Computed values

* the aqueous cleavage of the Si-N bond of SiF3-N(SiH3)2 (a cluster model of silicon nitride) by OH⁻, 1 further explicit water, etchant at 1 mol/L, associative path: LC-ωPBE-D3(BJ)/SMD//B3LYP-D4 (remark: this method missed its lab check; with so few waters the barrier may be far off; ωB97M-V's Si-N barriers are far below those from measured etch rates) activation free energy at 25 °C (largest rise from the reactants or any earlier minimum) 92.0 kJ mol⁻¹, log10(k_Eyring/s⁻¹) per bond at 25 °C with 1 mol/L etchant -3.3
* aqueous-phase scission of the silicon–oxygen bond in Si(OSiH3)(OH)2-OSiH3 (a molecular model for SiO2) by the OH⁻ ion, 2 further explicit waters, etchant at 1 mol/L, associative path: r2SCAN-D4/SMD//B3LYP-D4 (remark: this method missed its lab check) activation free energy at 25 °C (largest rise from the reactants or any earlier minimum) 54.7 kJ mol⁻¹, log10(k_Eyring/s⁻¹) per bond at 25 °C with 1 mol/L etchant 3.2
* HCl-induced Sc–O bond scission in Sc(OH)2(H2O)-OSi(OH)3 (a cluster representing scandium silicate) in water, 3 further explicit waters, etchant at 1 mol/L, its parts already together, an alternative to the lowest path found, a path on which the metal first binds the new group: r2SCAN-D4/SMD//B3LYP-D4 (remark: this method missed its lab check; the metal has fewer neighbors than in many solids, so may react far more easily than its film; the metal may hold too few waters; ωB97M-V's barriers on metals are below measured ones; forms with a further bridge, which can be much lower, were left out) activation free energy at 25 °C (largest rise from the reactants or any earlier minimum) 57.3 kJ mol⁻¹
* the aqueous cleavage of the Ge-Ge bond of Ge(GeH3)(OH)2-GeH3 (a cluster model of germanium) by HF, no further explicit waters, etchant at 1 mol/L, an alternative to the lowest path found, dissociative path: PBE0-D3(BJ)/SMD//B3LYP-D4 (remark: this method missed its lab check; ωB97M-V's barriers for Ge and SiGe are far above those from measured etch rates) activation free energy at 25 °C (largest rise from the reactants or any earlier minimum) 188.0 kJ mol⁻¹
* the aqueous cleavage of the Si-H bond of SiH(NH2)2-H (a cluster model of hydrogen-rich nitride or polysilazane) by HF2⁻, 3 further explicit waters, etchant at 1 mol/L, an alternative to the lowest path found, associative path: LC-ωPBE-D3(BJ)/SMD//B3LYP-D4 (remark: this method missed its lab check) activation free energy at 25 °C (largest rise from the reactants or any earlier minimum) 98.3 kJ mol⁻¹
* oxidative attack by H2SO5 on the Si–H bond of Si(OH)3-H in water, 3 further explicit waters, etchant at 1 mol/L, its parts already together, multistep oxidation: ωB97M-V/C-PCM//B3LYP-D4 (remark: this method missed its lab check) activation free energy at 25 °C (largest rise from the reactants or any earlier minimum) 100.6 kJ mol⁻¹, log10 of the Eyring rate constant per bond (s⁻¹) at 25 °C and 1 M preassociated etchant -4.8
* Si-Si bond of SiH2-Si on an edge of an H-terminated ten-atom silicon cluster (a (100) surface model), oxidized by peroxyacetic acid in the presence of HF in water, 3 further explicit waters, etchant at 1 mol/L, its parts already together, multistep oxidation: ωB97M-V/C-PCM//B3LYP-D4 (remark: this method missed its lab check) activation free energy at 25 °C (largest rise from the reactants or any earlier minimum) 133.3 kJ mol⁻¹, log10 of the Eyring rate constant per bond (s⁻¹) at 25 °C and 1 M preassociated etchant -10.6
* In-N bond breaking by acid hydrolysis (H3O⁺, aqueous) in the In(OH)2(H2O)-NHIn(OH)2(H2O) cluster model of InN, 3 further explicit waters, etchant at 1 mol/L, hydrolysis: ωB97M-V/C-PCM//B3LYP-D4 (remark: this method missed its lab check; the metal has fewer neighbors than in many solids, so may react far more easily than its film; the metal may hold too few waters; ωB97M-V's barriers on metals are below measured ones; forms with a further bridge, which can be much lower, were left out) activation free energy at 25 °C (largest rise from the reactants or any earlier minimum) 79.3 kJ mol⁻¹, log10(k_Eyring/s⁻¹) per bond at 25 °C with 1 mol/L etchant -1.1
* aqueous cleavage of the Si-O bond of Si-OH at a bridgehead of the cage Si(OSiH2O)3SiH (a cluster model of SiO2) by water, 3 further explicit waters, in pure water, an alternative to the lowest path found, associative path: PBE0-D3(BJ)/SMD//B3LYP-D4 (remark: this method missed its lab check) activation free energy at 25 °C (largest rise from the reactants or any earlier minimum) 81.5 kJ mol⁻¹
* N(CH3)4⁺-assisted Ge–Si cleavage by aqueous OH⁻ in the Ge(SiH3)2(OH)-SiH3 model of SiGe, 3 further explicit waters, etchant at 1 mol/L, its parts already together, associative path: ωB97M-V/SMD//B3LYP-D4 (remark: this method missed its lab check; ωB97M-V's barriers for Ge and SiGe are far above those from measured etch rates) activation free energy at 25 °C (largest rise from the reactants or any earlier minimum) 84.2 kJ mol⁻¹, log10 of the Eyring rate constant per bond (s⁻¹) at 25 °C and 1 M preassociated etchant -2.0
* Ge-Si bond oxidation in an aqueous medium with H2O2 as the oxidizing agent (SiGe represented by a GeH(OH)2-SiH3 cluster), 3 further explicit waters, etchant at 1 mol/L, an alternative to the lowest path found, multistep oxidation: r2SCAN-D4/SMD//B3LYP-D4 (remark: this method missed its lab check; ωB97M-V's barriers for Ge and SiGe are far above those from measured etch rates) activation free energy at 25 °C (largest rise from the reactants or any earlier minimum) 65.3 kJ mol⁻¹
* the aqueous cleavage of the Si-N bond of Si(CH3)(OH)2-NHSiH3 (a cluster model of SiCN) by water (helped by NH3), 3 further explicit waters, etchant at 1 mol/L, associative path: ωB97M-V/C-PCM//B3LYP-D4 (remark: this method missed its lab check; ωB97M-V's Si-N barriers are far below those from measured etch rates) activation free energy at 25 °C (largest rise from the reactants or any earlier minimum) 85.2 kJ mol⁻¹, log10(k_Eyring/s⁻¹) per bond at 25 °C with 1 mol/L etchant -2.1
* aqueous cleavage of the Si-O bond of Si(OH)3-OH by water (helped by NH4⁺), 3 further explicit waters, etchant at 1 mol/L, an alternative to the lowest path found, associative path: ωB97M-V/C-PCM//B3LYP-D4 (remark: this method missed its lab check) activation free energy at 25 °C (largest rise from the reactants or any earlier minimum) 101.4 kJ mol⁻¹
* aqueous cleavage of the Ga-O bond of Ga(OH)2(H2O)-OSn(OH)3 (a cluster model of an oxide of In, Ga, Zn or Sn, such as IGZO or ITO) by acid hydrolysis with H3O⁺, 3 further explicit waters, etchant at 1 mol/L, hydrolysis: ωB97M-V/C-PCM//B3LYP-D4 (remark: this method missed its lab check; a structure keeps a stray imaginary mode; the metal has fewer neighbors than in many solids, so may react far more easily than its film; the metal may hold too few waters; ωB97M-V's barriers on metals are below measured ones; forms with a further bridge, which can be much lower, were left out) activation free energy at 25 °C (largest rise from the reactants or any earlier minimum) 47.2 kJ mol⁻¹, log10(k_Eyring/s⁻¹) per bond at 25 °C with 1 mol/L etchant 4.5
* the aqueous cleavage of the Si-Ge bond of SiH(OH)2-GeH3 (a cluster model of SiGe) by acid hydrolysis with H3O⁺, 3 further explicit waters, etchant at 1 mol/L, an alternative to the lowest path found, associative path: PBE0-D3(BJ)/SMD//B3LYP-D4 (remark: this method missed its lab check; a structure keeps a stray imaginary mode; probably too high, as the hydronium must stay beside the bond; ωB97M-V's barriers for Ge and SiGe are far above those from measured etch rates) activation free energy at 25 °C (largest rise from the reactants or any earlier minimum) 130.6 kJ mol⁻¹
* silicon–oxygen bond rupture by F⁻ in water for the Si(OH)3–OGa(OH)2(H2O) cluster representing gallium silicate, 3 further explicit waters, etchant at 1 mol/L, an alternative to the lowest path found, associative path: ωB97M-V/C-PCM//B3LYP-D4 (remark: this method missed its lab check; the metal has fewer neighbors than in many solids, so may react far more easily than its film; the metal may hold too few waters; forms with a further bridge, which can be much lower, were left out) activation free energy at 25 °C (largest rise from the reactants or any earlier minimum) 72.9 kJ mol⁻¹
* the aqueous cleavage of the Si-Si bond of SiF3-Si(OH)3 (a cluster model of silicon) by water, 3 further explicit waters, in pure water, associative path: ωB97M-V/SMD//B3LYP-D4 (remark: this method missed its lab check) activation free energy at 25 °C (largest rise from the reactants or any earlier minimum) 88.1 kJ mol⁻¹, log10 of the reaction rate per bond in 1/s from the Eyring equation for pure water at 25 °C -2.6
* aqueous Si(OSiH3)F2-OSiH3 + H3PO4 reaction (Si–O cleavage, SiO2 cluster model), 4 further explicit waters, etchant at 1 mol/L, associative path: r2SCAN-D4/SMD//B3LYP-D4 (remark: this method missed its lab check) activation free energy at 25 °C (largest rise from the reactants or any earlier minimum) 52.2 kJ mol⁻¹, log10(k_Eyring/s⁻¹) per bond at 25 °C with 1 mol/L etchant 3.6
* aqueous reaction of OH⁻ and N(CH3)4⁺ with Si(NH2)2F-N(SiH3)2 (a model cluster for Si3N4) that breaks the Si–N bond, 3 further explicit waters, etchant at 1 mol/L, its parts already together, associative path: PBE0-D3(BJ)/SMD//B3LYP-D4 (remark: this method missed its lab check; ωB97M-V's Si-N barriers are far below those from measured etch rates) activation free energy at 25 °C (largest rise from the reactants or any earlier minimum) 49.3 kJ mol⁻¹, log10 of the Eyring rate constant per bond (s⁻¹) at 25 °C and 1 M preassociated etchant 4.2
* Si-Ge bond breaking by acid hydrolysis (H3O⁺, aqueous) in the SiH2(OH)-GeH3 cluster model of SiGe, 3 further explicit waters, etchant at 1 mol/L, direct path with no adduct: DLPNO-CCSD(T)/CBS//B3LYP-D4 plus ωB97M-V/SMD solvation (remark: this method missed its lab check; probably too high, as the hydronium must stay beside the bond; ωB97M-V's barriers for Ge and SiGe are far above those from measured etch rates) activation free energy at 25 °C (largest rise from the reactants or any earlier minimum) 140.4 kJ mol⁻¹, log10(k_Eyring/s⁻¹) per bond at 25 °C with 1 mol/L etchant -11.8
* Si-Si bond of SiH(OH)-Si on an edge of an H-terminated ten-atom silicon cluster (a (100) surface model), oxidized by peroxyacetic acid in the presence of HF in water, 3 further explicit waters, etchant at 1 mol/L, its parts already together, multistep oxidation: ωB97M-V/C-PCM//B3LYP-D4 (remark: this method missed its lab check) activation free energy at 25 °C (largest rise from the reactants or any earlier minimum) 86.2 kJ mol⁻¹, log10 of the Eyring rate constant per bond (s⁻¹) at 25 °C and 1 M preassociated etchant -2.3
* OH⁻-mediated scission of the Si–O bond of the SiO2 cluster model Si(OSiH3)2(OH)-OH in water, 3 further explicit waters, etchant at 1 mol/L, associative path: LC-ωPBE-D3(BJ)/SMD//B3LYP-D4 (remark: this method missed its lab check) activation free energy at 25 °C (largest rise from the reactants or any earlier minimum) 59.3 kJ mol⁻¹, log10(k_Eyring/s⁻¹) per bond at 25 °C with 1 mol/L etchant 2.4
* aqueous cleavage of the Ga-O bond of Ga(OH)2(H2O)-OZn(OH)(H2O)2 (a cluster model of an oxide of In, Ga, Zn or Sn, such as IGZO or ITO) by oxalic acid, 3 further explicit waters, etchant at 1 mol/L, an alternative to the lowest path found, a path on which the metal first binds the new group: r2SCAN-D4/SMD//B3LYP-D4 (remark: this method missed its lab check; rough, as a constrained structure stands in for a saddle; the metal has fewer neighbors than in many solids, so may react far more easily than its film; the metal may hold too few waters; ωB97M-V's barriers on metals are below measured ones; forms with a further bridge, which can be much lower, were left out) activation free energy at 25 °C (largest rise from the reactants or any earlier minimum) 62.0 kJ mol⁻¹
* aqueous cleavage of the Si-O bond of Si(OSi(OH)3)2(OH)-OSi(OH)3 (a cluster model of SiO2) by water (helped by H3PO4), 3 further explicit waters, etchant at 1 mol/L, associative path: r2SCAN-D4/SMD//B3LYP-D4 (remark: this method missed its lab check) activation free energy at 25 °C (largest rise from the reactants or any earlier minimum) 73.4 kJ mol⁻¹, log10(k_Eyring/s⁻¹) per bond at 25 °C with 1 mol/L etchant -0.1
* the aqueous cleavage of the Si-Si bond of Si(OH)3-SiH2SiH3 (a cluster model of silicon) by HF, 3 further explicit waters, etchant at 1 mol/L, associative path: DLPNO-CCSD(T)/CBS//B3LYP-D4 plus ωB97M-V/SMD solvation (remark: this method missed its lab check) activation free energy at 25 °C (largest rise from the reactants or any earlier minimum) 75.2 kJ mol⁻¹, log10(k_Eyring/s⁻¹) per bond at 25 °C with 1 mol/L etchant -0.4
* the aqueous oxidation of the Si-Si bond of SiH2(SiH3)-SiH3 (a cluster model of silicon) by H2O2, no further explicit waters, etchant at 1 mol/L, one-step oxidation: ωB97M-V/C-PCM//B3LYP-D4 (remark: this method missed its lab check) activation free energy at 25 °C (largest rise from the reactants or any earlier minimum) 169.2 kJ mol⁻¹, log10(k_Eyring/s⁻¹) per bond at 25 °C with 1 mol/L etchant -16.8
* the aqueous cleavage of the Si-O bond of SiF3-OH by H3PO4, 3 further explicit waters, etchant at 1 mol/L, associative path: ωB97M-V/C-PCM//B3LYP-D4 (remark: this method missed its lab check; rough, as its top isn't a saddle) activation free energy at 25 °C (largest rise from the reactants or any earlier minimum) 39.7 kJ mol⁻¹, log10(k_Eyring/s⁻¹) per bond at 25 °C with 1 mol/L etchant 5.8
* the aqueous cleavage of the Sn-O bond of Sn(OH)3-OSn(OH)3 (a cluster model of SnO2) by acid hydrolysis with H3O⁺, 2 further explicit waters, etchant at 1 mol/L, hydrolysis: PBE0-D3(BJ)/SMD//B3LYP-D4 (remark: this method missed its lab check; rough, as its top isn't a saddle; the metal has fewer neighbors than in many solids, so may react far more easily than its film; the metal may hold too few waters; ωB97M-V's barriers on metals are below measured ones; forms with a further bridge, which can be much lower, were left out) activation free energy at 25 °C (largest rise from the reactants or any earlier minimum) 39.3 kJ mol⁻¹, log10(k_Eyring/s⁻¹) per bond at 25 °C with 1 mol/L etchant 5.9
* H3PO4-promoted cleavage of the Si-O bond of Si(OH)3-OPO(OH)2 by water in aqueous solution (cluster model of phosphosilicate glass), 3 further explicit waters, etchant at 1 mol/L, associative path: ωB97M-V/C-PCM//B3LYP-D4 (remark: this method missed its lab check) activation free energy at 25 °C (largest rise from the reactants or any earlier minimum) 58.7 kJ mol⁻¹, log10(k_Eyring/s⁻¹) per bond at 25 °C with 1 mol/L etchant 2.5
* aqueous cleavage of the Si-Ge bond of Si(OH)2-Ge on an edge of a ten-atom cage cut from silicon and capped with H, as on a (100) face, with Si elsewhere (a cluster model of SiGe) by OH⁻, 3 further explicit waters, etchant at 1 mol/L, associative path: LC-ωPBE-D3(BJ)/SMD//B3LYP-D4 (remark: this method missed its lab check; ωB97M-V's barriers for Ge and SiGe are far above those from measured etch rates) activation free energy at 25 °C (largest rise from the reactants or any earlier minimum) 66.3 kJ mol⁻¹, log10(k_Eyring/s⁻¹) per bond at 25 °C with 1 mol/L etchant 1.2
* reaction SiH(OH)(SiH2)5 + OH⁻ in water that cleaves the ring Si-Si bond SiH(OH)-SiH2 (cluster model of amorphous silicon), 3 further explicit waters, etchant at 1 mol/L, associative path: LC-ωPBE-D3(BJ)/SMD//B3LYP-D4 (remark: this method missed its lab check) activation free energy at 25 °C (largest rise from the reactants or any earlier minimum) 57.0 kJ mol⁻¹, log10(k_Eyring/s⁻¹) per bond at 25 °C with 1 mol/L etchant 2.8
* the aqueous cleavage of the Hf-O bond of HfF3-OSi(OH)3 (a cluster model of a silicate of Hf) by HF with H3O⁺, 3 further explicit waters, etchant at 1 mol/L, its parts already together, a path on which the metal first binds the new group: LC-ωPBE-D3(BJ)/SMD//B3LYP-D4 (remark: this method missed its lab check; B3LYP-D4 and ωB97M-V disagree, so the saddle may be misplaced; the metal has fewer neighbors than in many solids, so may react far more easily than its film; the metal may hold too few waters; ωB97M-V's barriers on metals are below measured ones; forms with a further bridge, which can be much lower, were left out) activation free energy at 25 °C (largest rise from the reactants or any earlier minimum) 36.5 kJ mol⁻¹, log10 of the Eyring rate constant per bond (s⁻¹) at 25 °C and 1 M preassociated etchant 6.4